Calculated properties

crystal & system & method & remark & shortest bond length Ni-Si [Å] & longest bond length Ni-Si [Å] & bond length Ni-I (to the adsorbate) [Å] & bond length Ni-Ti (to the adsorbate) [Å] \\
\hline
clean NiSi(010) (Pnma setting, b the shortest axis) & surface Ni atom (bonded to 4 Si, and to I and Ti of the adsorbate; 0.2 Å above the adsorbate-free surface's top heavy atom) beside intact adsorbed TiI4, 0.89 nm⁻² coverage & r2SCAN+rVV10 & the thin slab distorts; the surface is metastable, as it has a lower form; partly dissociated, with a bond stretched by over 18%; at best metastable, as a reacted form is lower & 2.26 & 2.38 & 2.60 & 2.68 \\